First-principles data

1. Ta2MgS6 in C2/m, No. 12: MACE-MPA-0 (machine-learned potential) ΔE_f -0.82 eV/atom
2. HgZn2LaSi in I4mm, No. 107: optB86b-vdW (remark: doubtful: it includes the strain energy of another functional's geometry) ΔE_f -0.42 eV/atom